Computed values

When zincblende beryllia (+1.5% (001) biaxial strain) is calculated with GGA-PBEsol, the n$_∞$ (orientational average) is 1.772 and the birefringence Δn (n$_e$ − n$_o$) is -0.004. In the lab, unstrained BeO (bromellite (wurtzite type), P63mc) shows a refractive index of 1.719 (at 589 nm). In the lab, unstrained BeO (bromellite, P63mc) shows a size of the birefringence of 0.015 (at 589 nm).
We ran GGA-PBEsol on hexagonal LuKO$_2$ (space group #194) and found that its n$_∞$ (orientational average) is 1.936 and its birefringence Δn (n$_e$ − n$_o$) is -0.158.